Calculated properties

| compound | symmetry | functional | Θ<sub>D</sub> (elastic) [K] |
|---|---|---|---|
| ScHfAg | Pnma | DFT (PBEsol) | 242.0 |
| CaLa2Ru | C2/m | DFT (PBEsol) | 167.6 |